With PBEsol ΔSCF on r2SCAN geometries, we obtain for the C–Se complex (CP–SeP) in zinc-blende InP (space group No. 216) (charge 0, atom: Se with 4 In at 2.71 to 2.80 Å, part of the defect) (remark: such values missed their lab check, which had only other elements; one k-point can split like atoms by about 0.3 eV) a Se 3d XPS chemical shift vs. Se on the P site (q = +1) of -0.30 eV. Calculations on AlN (hexagonal, P63mc) with 2.78% C occupancy on the Al site (1.3×10²¹ cm⁻³) (periodic array of neutral dopants, at the undoped r2SCAN lattice, site symmetry m, no spin-orbit coupling) with TASK on r2SCAN geometries (remark: not checked against measurements) yield a calculated C p in-gap level position (majority spin, mean) relative to the valence band maximum of 2.99 eV, a calculated onset of the majority-spin C p-derived gap state above the VBM of 2.93 eV, a calculated top of the majority-spin-channel C p defect band in the gap, referenced to the VBM of 3.03 eV, an in-gap C p-level filling (majority spin) of 100 % and a C weight of the majority-spin C p gap level of 51 %. Calculations on an O vacancy near the interface of HfO2/SiO2 on Si(001) (model 2) (0.3 Å into the amorphous HfO2 from interface 3, the second interface of SiO2 with HfO2, at a site bonded to 3 Hf) with TASK (remark: one site in one model; shallow levels aren't counted; the defect moves or rebonds away from this site; a lower structure may be missing) yield a Fermi-level-independent charge state within the band gap of Si of 2 e. With rev-vdW-DF2, we obtain for the band of the bend of GeH bonded to three Ge (2 modes per cell) at the reacting site after the step Si2H6(g) → Si2H5* + H* (at neighbouring atoms of two dimers in one row (bare Ge and bare Ge)) on pristine Ge(001)(2×1) (2.6 nm² cell) (remark: not checked against measurements; the product may have lower forms) an IR intensity per cell with the field normal to the surface of 0.3 km/mol. Calculations on an ordered monolayer of the alcohol C10H5F17O (R-OH → RO* + H*, R = 1H,1H,2H,2H-perfluorodecyl, H* on a surface anion) on bare monoclinic ZrO2(-111) (2.25 molecules per nm², 1 per cell) with rev-vdW-DF2 yield a total number of gauche linkages in the tails of 0 per cell, an average number of bonds between adsorbate and surface, N$_{b}$ of 3 per molecule, an average O–Zr bond length (molecule–surface) of 2.34 Å and a bond distance between the adsorbate F and the surface Zr of 2.76 Å. With RPBE-D3//r2SCAN+rVV10, we obtain for GeH$_{4}$ bound to hydroxylated monoclinic HfO$_{2}$(001), areal density of bridging OH 7.6/nm² (coverage 0.95 per nm², intact) (remark: not checked against measurements) an adsorption energy (negative if bound) of -0.33 eV. With PBE0-D3(BJ)//ωB97X-D3(BJ), we obtain for gaseous SnH3(hmds) (name: (bis(trimethylsilyl)amido)trihydridotin) (remark: not checked against measurements) a vertical ionization potential of 8.21 eV, an adiabatic ionisation potential (AIP) of 7.73 eV, an adiabatic electron affinity of 0.16 eV and a VDE (anion) of 1.86 eV. Calculations on an intermediate of the gas-phase ligand exchange IrF$_{6}$ + Al(N(CH$_{3}$)$_{2}$)3 → Ir(N(CH$_{3}$)$_{2}$)F$_{5}$ + Al(N(CH$_{3}$)$_{2}$)2F (quartet, whose only reacting bonds are the old Al-N and the new Al-F) with ωB97X-D3(BJ) (remark: spin-contaminated) yield a r(Ir–F) of the scissile bond of 4.70 Å, an iridium-fluorine bond order from Mayer analysis for the bond that the reaction breaks of 0.00, a r(Al–N) of the scissile bond of 2.04 Å, an aluminum-nitrogen bond order from Mayer analysis for the bond that the reaction breaks of 0.55, a d(Ir–N) for the bond formed by the reaction of 3.69 Å and an iridium-nitrogen bond order from Mayer analysis for the bond that the reaction forms of 0.00. With rev-vdW-DF2, we obtain for an ordered monolayer of the phosphonic acid C10H6F17O3P (R-PO(OH)2 → RPO3H* + H*, R = 1H,1H,2H,2H-perfluorodecyl, H* on a surface anion) on bare (10$\bar{1}$0) surface of AlN (2.16 molecules per nm², 1 per cell) (remark: this kind of calculation missed its lab check; protons moved, so the layer isn't quite the equation's product) a molecular layer thickness, taken as the vertical distance from the uncoated surface's top atom to the layer's top atom, H not counted of 10.6 Å. With ωB97M-V/SMD//B3LYP-D4, we obtain for N(CH$_{3}$)$_{4}$⁺-assisted Ge–Si cleavage by aqueous OH⁻ in the GeH(SiH$_{3}$)(OH)-SiH$_{3}$ model of SiGe (3 further explicit waters, etchant at 1 mol/L, its parts already together, direct path with no adduct) (remark: this method missed its lab check; ωB97M-V's barriers for Ge and SiGe are far above those from measured etch rates) an activation free energy at 25 °C (largest rise from the reactants or any earlier minimum) of 80.6 kJ/mol and a log10(k$_{Eyring}$/s⁻¹) per bond at 25 °C with 1 mol/L pre-associated etchant of -1.3. Calculations on a 3-atom Zn cluster on a free monolayer of MoS2, with one top S in 16 missing (lowest flat-lying form) with r2SCAN+rVV10 (remark: the flat form isn't level) yield a shortest Zn-Zn distance in the cluster of 2.36 Å, a nearest-neighbor distance to a surface S atom of 2.35 Å, a Bader net charge on the supported cluster (positive = electron-deficient) of 1.19 e, a total Hirshfeld spin moment of the cluster of 0.0 μB and a cluster–support adhesion energy, E$_{adh}$ (gas-phase cluster fixed in the adsorbed geometry as reference, positive for binding) of 1.94 eV. Calculations on a Tc substitutional on Si (TcSi) in β-Si$_{3}$N$_{4}$ (net spin 2 μB at charge -5 and 1 μB at charge -6) with DD-r2SCAN (remark: an unsure charge correction; such barriers missed their lab check, and real ones can be far lower) yield an E$_{b}$,n (classical, CC diagram, q = -5 before capture) of 0.01 eV and a non-radiative electron-capture barrier by Marcus theory, starting from charge state -5 of 0.00 eV. Calculations on zinc substituting for aluminum near the interface of amorphous Al$_{2}$O$_{3}$ on amorphous InGaZnO$_{4}$ (2.0 Å into the amorphous Al2O3 from interface 2, at a site bonded to 4 O) with HSE06 (remark: one site in one model; a metastable level; the glass itself may hold the carrier; this method missed its lab check; includes rebonding) yield a vertical CTL (0 → -1) referenced to the VBM of a-InGaZnO$_{4}$ of 3.04 eV, a structural relaxation energy after vertical charging, q = 0 to q = -1 of 2.09 eV and a mass-weighted atomic displacement on charge capture or emission, ΔQ (0/-1) of 11.3 amu^½ Å. With RPBE on rescaled r2SCAN geometries, we obtain for the Ru_Rh + O_i defect complex in Rh (space group No. 225) (108-site supercell, 1.91 Å apart, sharing no host neighbours, O beside 3 Rh) (remark: not checked against measurements) an E$_{b}$ (positive if bound) of 0.138 eV. Calculations on O-vacancy defect near the interface of an amorphous HfO$_{2}$ film on amorphous Al$_{2}$O$_{3}$ (5.5 Å into the amorphous HfO2 from interface 1, at a site bonded to 3 Hf) with HSE06 (remark: one site in one model; not converged with the cell's size; a lower structure may be missing; this method missed its lab check) yield a trap energy E$_{T}$ − E$_{V}$ for the +2/0 transition, with respect to the a-HfO$_{2}$ valence band of 4.40 eV, a conduction band minimum of amorphous HfO$_{2}$ minus the (+2/0) charge transition level of 1.15 eV, a trap energy E$_{T}$ − E$_{V}$ for the +2/0 transition, with respect to the a-Al$_{2}$O$_{3}$ valence band of 4.58 eV and a conduction band minimum of amorphous Al$_{2}$O$_{3}$ minus the (+2/0) charge transition level of 0.86 eV. With r2SCAN+rVV10 with HSE06 band edges, we obtain for interstitial Li in zinc-blende CdTe (space group F-43m) (remark: a lower state may be missing) a highest stable charge state of 1 e and a lowest stable net charge of 0.00 e. With r2SCAN+rVV10, we obtain for a free-standing (110) film of 4 cation layers cut from non-polar orthorhombic (Pbcn) Hf0.5Zr0.5O2 (indexed on a 5.0 × 5.7 × 5.2 Å cell, Hf and Zr in alternate planes, with 2 H2O taken up on each face per 39 Å² cell) (remark: not checked against measurements) an average surface M–O_3c bond length of 2.10 Å, an average q$_{Bader}$ of surface O bound to 3 cations of -1.33 e, a mean OH–cation bond distance for surface OH with 1 cation neighbour of 2.00 Å, an average q$_{Bader}$ of surface OH bound to 1 cation of -0.66 e, an average M–OH bond length for surface OH coordinated to 2 cations of 2.16 Å and a ⟨q$_{Bader}$⟩ of μ_2-OH at the surface of -0.70 e. With CCSD(T)//ωB97X-D3(BJ), we obtain for the gas-phase dissociation SiMe3(iBu) → SiMe2(iBu) + CH3 (remark: not checked against measurements) a bond dissociation energy D_0 of 3.90 eV. With ωB97M-V//ωB97X-D3(BJ), we obtain for the gas-phase dissociative electron attachment e⁻ + As(NEtMe)2(OH) → As(NEtMe)2⁻ + OH (remark: not checked against measurements) a 0 K thermochemical threshold energy of 2.79 eV. With r2SCAN, we obtain for a Zn atom (bonded to 4 O; 3.63 Å from the defect) at an O vacancy (charge 0; the missing O was bonded to 3 Ga; nearest metals Ga at 1.6 Å, Ga at 1.7 Å, Zn at 3.4 Å, Zn at 3.4 Å and Ga at 3.5 Å) in amorphous Ga-Zn oxide (Ga:Zn = 2:1) (remark: not checked against measurements; a learned potential made the glass; includes a lasting rearrangement of the glass; with the core hole its sign may differ) a Zn 1s binding energy shift without final-state effects, relative to the Zn average in the defect-free film of 0.01 eV and a ΔE$_{B}$(Zn 1s, initial state) with respect to the same site in the defect-free cell of 0.18 eV. With rev-vdW-DF2, we obtain for Zn_2 on clean rutile TiO$_{2}$(110) (unreacted with the surface) (remark: the same calculation in r2SCAN+rVV10 missed its lab check; depends on the slab's thickness) an energy of the heaped or upright form relative to the flat-lying form of 0.43 eV. Calculations on an F atom (in F4Ta; bonded to Ta, and to Ti of the surface; one of 2 alike) of reacted TaF5 (split into F4Ta (on Si and Ti) and F (on Ti)) on clean (001)-oriented C54 TiSi$_{2}$ surface (coverage 0.64 per nm²) with r2SCAN ΔSCF on r2SCAN+rVV10 geometries (remark: not checked against measurements; the thin slab distorts; the surface is metastable, as it has a lower form; other products may be lower) yield a ΔE$_{B}$(F 1s) + Φ(adsorbate-free surface), relative to the average over 5 F bonded to Ta in gaseous TaF$_{5}$ of -4.11 eV, an initial-state part of the F 1s shift (relative to F bonded to Ta in gaseous TaF5, a mean over 5 such atoms, after adding the adsorbate-free surface's work function) of -1.27 eV and a final-state (screening) part of the F 1s shift (relative to F bonded to Ta in gaseous TaF5, a mean over 5 such atoms, after adding the adsorbate-free surface's work function) of -2.84 eV. Calculations on the gas-phase oxidative addition Ru(dmbd)(CO)2 + GeH4 → RuH(GeH3)(dmbd)(CO)2 (dmbd: 2,3-dimethylbutadiene) with ωB97M-V//ωB97X-D3(BJ) (remark: this method missed its lab check on transition metals' reaction enthalpies; the bond is only partly broken in the product) yield a Δ$_{r}$H(298 K) of -112.4 kJ/mol, a Gibbs free energy of the products relative to the reactants at 100 °C and 1 bar of -50.9 kJ/mol, a Gibbs free energy of the products relative to the reactants at 200 °C and 1 bar of -34.6 kJ/mol, a Gibbs free energy of the products relative to the reactants at 300 °C and 1 bar of -18.5 kJ/mol and a Gibbs free energy of the products relative to the reactants at 400 °C and 1 bar of -2.7 kJ/mol. With r2SCAN, we obtain for one impact of a neutral 15 eV Ar atom on clean (100) surface of MgO (incident along the normal, aimed at a point 0.1 Å from the highest atom, which is O, on a line that passes 0.09 Å from O at the top and 0.10 Å from Mg 2.1 Å below the top, slab at 0 K, at the moment of the greatest force on the projectile) (remark: not checked against measurements; one trajectory, not a mean) a potential energy U, with U = 0 for the slab at rest and the projectile infinitely far away of 6.10 eV. Calculations on wurtzite-type GaN with strontium substituted on 4.17% and germanium on 4.17% of the cation sites (stress-free, one quasi-random Ga44Sr2Ge2N48 cell, single domain) with PBEsol (remark: not checked against measurements) yield a stiffness tensor element c$_{11}$ of 314 GPa, a stiffness tensor element c$_{12}$ of 122 GPa, a stiffness tensor element c$_{13}$ of 96 GPa, a stiffness tensor element c$_{33}$ of 346 GPa and a stiffness tensor element c$_{44}$ of 83 GPa. Calculations on vanadium (V, which isn't a vacancy) on Si's site next to interstitial C in 4H-SiC (space group P63mc) (4H polytype, charge 0, Cs symmetry, local vibrational mode: the 2nd highest of 3, an asymmetric Si-C-V stretch) with r2SCAN (remark: may lie within the host's longitudinal optical band) yield a proportion of the vibrational mode's kinetic energy localised on the carbon of the defect of 0.52, a modal kinetic energy fraction (one C at 1.35 Å from the defect C) of 0.23, a squared amplitude of the normalized mass-weighted eigenvector on a Si atom 1.74 Å from the defect C of 0.15, a squared amplitude of the normalized mass-weighted eigenvector on a V atom 1.86 Å from the defect C of 0.02 and an angle between the c axis and the displacement of the defect C atom of 20 deg. Calculations on amorphous InGaZnO$_{4}$ with one O atom replaced by F (at an O site originally bonded to Ga at 1.84 Å, Ga at 1.88 Å, Zn at 2.03 Å, Fermi level at the conduction band minimum, against ½F2 and ½O2) with DD-PBE0 (remark: a learned potential made the glass; not checked against measurements; one site in one model; includes a lasting rearrangement of the glass) yield an E^f (q = +1) of -0.33 eV. Calculations on the band of the symmetric In-C stretch of CH3 bonded to In (one mode per cell) at the reacting site after the step InMe3 → InMe2* + Me* on Ru(0001) + 1/4 ML O (hcp hollows, 2×2) (1.0 nm² cell) with r2SCAN+rVV10 (remark: such values missed their lab check in r2SCAN+rVV10; the product may have lower forms) yield a harmonic frequency of 478 1/cm and a vibrational wavenumber in the harmonic approximation with hydrogen exchanged for deuterium of 436 1/cm. With r2SCAN, we obtain for Pca2₁ Hf$_{0.5}$Zr$_{0.5}$O$_{2}$ with 6.25% Lu on cation sites, compensated by vacancies on 1.56% of O sites ((001) film at 0% biaxial strain, one quasi-random Hf15Zr15Lu2O63 cell, uniform polarization reversal with the polar and spacer layers swapping roles) (remark: not checked against measurements) an energy difference between the reversed and initial states at fixed dopant positions of 13.8 meV per formula unit and a P$_{s}$ along c (ΔP/2) of 47.4 μC/cm2. With HSE06 ΔSCF on r2SCAN+rVV10 geometries, we obtain for a Cl atom (in AlCl2; bonded to Al, and to Ga of the surface) of reacted AlCl3 (split into AlCl2 (on Ga and O) and Cl (on Ga)) on clean β-Ga$_{2}$O$_{3}$(010) slab (coverage 0.73 per nm²) (remark: not checked against measurements; the surface is metastable, as it has a lower form; other products may be lower) a ΔBE(Cl 2p3/2) vs. Cl bonded to Al in AlCl$_{3}$(g) of -0.44 eV. Calculations on a C atom (in C2H6N; bonded to 3 H and N; one of 2 alike) of the adsorbed product of the step Ta(NMe2)5 → Ta(NMe2)4* + NMe2* on adsorbate-free W (110) facet (coverage 0.88 per nm²) with r2SCAN on r2SCAN+rVV10 geometries (remark: the product may have lower forms) yield a net Bader charge of the carbon atom in the ground state of 0.37 e, a Bader charge of C with the core hole (hole charge included) of -0.76 e, a core-hole-induced increase in the adsorbate's Bader electron count (overestimates CT) of 0.61 and a range (max − min) of C 1s shifts over like atoms in the initial-state approximation of 0.33 eV. With r2SCAN, we obtain for an O atom (bonded to 1 In and 2 Ga; 2.75 Å from the defect) at an O vacancy (charge 0; the missing O was bonded to 1 In and 2 Ga; nearest metals Ga at 1.5 Å, In at 1.5 Å, Ga at 2.5 Å, Ga at 3.3 Å and In at 3.4 Å) in amorphous In-Ga oxide (In:Ga = 1:2) (remark: such values missed their lab check; a learned potential made the glass) a C_Q(¹⁷O) of 5.01 MHz and a η (EFG) of 0.70.